Task: estimate the r²SCAN with HSE06 band edges result for Cu on Zn's site in Cu2ZnSiS4 (Pmn21) (in the growth that favours it most).
Answer: formation energy with Fermi level in mid gap -0.45 eV

Q: What does r2SCAN give for a (101)-oriented stannite Cu2HgGeS4 surface (outermost layer a half-occupied layer of Hg, subsurface S, from the bulk band edges)?
A: The ionization energy is 4.96 eV.

Task: estimate the r²SCAN+rVV10 with HSE06 band edges result for Si vacancy in GeSi2As3 (C2/m) (site 4i at 0.26 0 0.71) (remark: further charges may be stable).
Answer: unpaired electrons (charge 0) 0.00, unpaired electrons (charge -1) 1 and unpaired electrons (charge -2) 0.00

Task: estimate the r²SCAN+rVV10 result for P2TeS8 (C2/m, no. 12).
Answer: nearest neighbours (P–S) 2.02 Å, nearest neighbours (S–S) 2.12 Å and nearest neighbours (Te–S) 2.67 Å

Task: estimate the r²SCAN with HSE06 band edges result for H_i in CaGa2P2 (P63/mmc, no. 194).
Answer: transition level above valence band (0/-1) 0.01 eV and transition level below conduction band (0/-1) 0.75 eV

Q: What does r²SCAN+rVV10 with HSE06 band edges give for O_i in tetragonal BiOCl (P4/nmm, no. 129) (growth conditions giving the lowest defect formation energy)?
A: The formation energy with Fermi level at valence band top (charge +2) is 1.68 eV, the formation energy with Fermi level at valence band top (charge +1) is 1.70 eV, the formation energy with Fermi level at valence band top (charge 0) is 2.39 eV, the formation energy with Fermi level at valence band top (charge -1) is 5.25 eV and the formation energy with Fermi level at valence band top (charge -2) is 7.60 eV.

Q: What does r²SCAN+rVV10 give for a neutral Zn vacancy in Zn4Te3Se (P-43m) (Zn-rich)?
A: The unrelaxed formation energy is 2.90 eV.

Q: What does r²SCAN with HSE06 band edges give for H_i in KNa2BO3 (Pmmn, no. 59)?
A: The transition level above valence band (+1/-1) is 3.01 eV and the transition level below conduction band (+1/-1) is 1.67 eV.